First-principles data

lone tungsten adatom on a pseudomorphic Ti monolayer film on Ta(110)
functional: RPBE
remark: not checked against measurements; the added element's arrangement is assumed
hopping diffusion barrier in the easiest direction: 0.443 eV
barrier for exchange with a surface atom: 0.794 eV

amorphous InGaZnO_x (In/Ga/Zn molar ratio 1/4/1), O atom (neighbours Ga at 1.99 Å (which has 4 O), In at 2.10 Å (5 O), In at 2.19 Å (6 O), In at 2.23 Å (6 O); 2.78 Å from the defect) at an O vacancy (charge +1; the missing O was bonded to 2 Ga; nearest metals Ga at 1.9 Å, Ga at 2.4 Å, Zn at 2.7 Å, Ga at 2.9 Å and Zn at 3.0 Å)
functional: r2SCAN
remark: a learned potential made the glass; this form is never the stable one in HSE06
net s spin on the atom (in its PAW sphere): 0.010 electrons
net p spin on the atom (in its PAW sphere): 0.050 electrons

amorphous Ga2O3, O atom (neighbours Ga at 1.86 Å (which has 4 O), Ga at 1.95 Å (5 O), Ga at 2.15 Å (5 O); 2.62 Å from the defect) at an O vacancy holding one H (charge 0; as H on metal; the missing O was bonded to 3 Ga; nearest metals Ga at 1.2 Å, Ga at 1.8 Å, Ga at 2.5 Å, Ga at 3.1 Å and Ga at 3.2 Å)
functional: HSE06 on r2SCAN geometries
remark: a learned potential made the glass; this form is never the stable one in HSE06
net s spin on the atom (in its PAW sphere): 0.006 electrons
net p spin on the atom (in its PAW sphere): 0.071 electrons

O vacancy in amorphous In–Ga–O with a cation ratio In:Ga of 1:1, mean value over the sites
functional: HSE06
remark: a learned potential made the glass; not checked against measurements; the RPA puts such levels lower in energy; some of its traps are shallow in r2SCAN, and may ionise in a larger cell
transition level below conduction band (+2/0): -0.26 eV
transition level below conduction band (+2/0, after any downhill hop at each charge): -0.32 eV
transition level below conduction band (+2/0, with both charges kept at one site): 0.03 eV

Cl-covered Si(001)-2×1, strained by −1.5% in its plane, reaction SiH4(g) + Cl* → H* + SiH3Cl(g) (exchange with a surface group; the two bonds swap partners) at a surface Si atom, 2.29 nm² cell
functional: ωB97M-V//r2SCAN+rVV10 with a CCSD(T) cluster correction
remark: not checked against measurements
adsorption energy before reaction (negative if bound): -0.15 eV
reaction energy (from the separated reactants to the separated products): -0.04 eV
reaction energy (from the separated reactants to the adsorbed products, before desorption): 0.02 eV

scandium-doped ZrO2 in the polar Pca2_1 phase, Sc on 18.8% of cation sites with compensating V_O on 4.69% of O sites, fully relaxed (zero stress), one Zr26Sc6O61 SQS realization, single ferroelectric domain, Voigt axes 1 ∥ long lattice vector and 3 ∥ P counted from fluorite
functional: HSE06
remark: not checked against measurements; the polar phase is strongly distorted; a more distorted form of the stress-free polar phase is lower
elastic constant C11: 271 GPa
elastic constant C22: 385 GPa
elastic constant C33: 398 GPa
elastic constant C23: 125 GPa
elastic constant C13: 84 GPa
elastic constant C12: 122 GPa

the aqueous oxidation of the Ge-Si bond of Ge(OH)3-SiH3 (a cluster model of SiGe) by H2O2, 3 further explicit waters, etchant at 1 mol/L, multistep oxidation
functional: ωB97M-V/C-PCM//B3LYP-D4
remark: this method missed its lab check
Gibbs energy of the reactant complex relative to the separated reactants (25 °C): 13.6 kJ/mol
Gibbs energy of the first transition state relative to the separated reactants (Si-O forms and 2 H transfers, 25 °C): 70.8 kJ/mol
Gibbs energy of the first intermediate relative to the separated reactants (with the bond whole, 25 °C): 69.9 kJ/mol
Gibbs energy of the second transition state relative to the separated reactants (Ge-Si breaks and H transfer, 25 °C): 76.7 kJ/mol
Gibbs energy of the second intermediate relative to the separated reactants (with the bond broken and nothing in its place, 25 °C): -27.1 kJ/mol
Gibbs energy of the third transition state relative to the separated reactants (Si-O forms and H transfer, 25 °C): 32.3 kJ/mol

amorphous InGaZnO4 (cooled at 3 K/ps), In atom (neighbours O at 2.16, 2.16, 2.17, 2.22, 2.22 and 2.24 Å; nearest metal Ga at 3.05 Å; 5.52 Å from the defect) at an O vacancy holding one H (charge 0; as H on metal; the missing O was bonded to 2 In, 1 Ga and 1 Zn; nearest metals In at 1.6 Å, Ga at 2.3 Å, Zn at 2.3 Å, In at 2.4 Å and Ga at 3.4 Å)
functional: LAK on r2SCAN geometries
remark: a learned potential made the glass; it may ionize in a larger cell; this form is never the stable one in HSE06
net s spin on the atom (in its PAW sphere): 0.002 electrons
net p spin on the atom (in its PAW sphere): 0.000 electrons
net d spin on the atom (in its PAW sphere): 0.000 electrons